Computed values

* BiNa2RbCl6 in R3: r2SCAN+rVV10 distance to the convex hull 28 meV/atom, cohesive energy per atom 3.17 eV/atom, crystallographic density D_x 3.21 g/cm3, formation energy E_f calculated with spin–orbit coupling (SOC) -1.773 eV/atom